{"formula": "Hf2 Mg1 N3", "sg": "No. 62", "case": "(010) surface plane", "xc": "DFT-r2SCAN", "surface energy [J/m2]": 1.5}
{"formula": "Ge4 W1 Zr1", "sg": "No. 181", "case": "(11-23) surface plane", "xc": "DFT-r2SCAN", "surface energy [J/m2]": 1.4}